Computed values

With vdW-DF3-opt1, we obtain for the (110) facet of RbKAuAs (space group No. 40) (4.9 Å film) (remark: doubtful: it includes the strain energy of another functional's geometry) a γ_surf of 0.5 J m⁻².